First-principles data

Formula  Case  Method  Hirshfeld charge on the Pt in the first reactant [e]  N-H distance (reacting bond in the second reactant) [Å]  N-H Mayer bond order (reacting bond in the second reactant)  Hirshfeld charge on the N in the second reactant [e]
the gas-phase oxidative addition Pt(CH3)2(cod) + NH3 → PtH(CH3)2(NH2)(cod)  cod: 1,5-cyclooctadiene  ωB97X-D3(BJ)  0.36  1.01  1.00  -0.33